Calculated properties

Ta2MoSi2C5 (P3m1), P3m1 order with 36% unlike pairs by HSE06 (remark: doubtful: it includes the strain energy of another functional's geometry) → relative energy vs. the P3m1 ordering with 43% heteroatomic pairs -41.34 meV/atom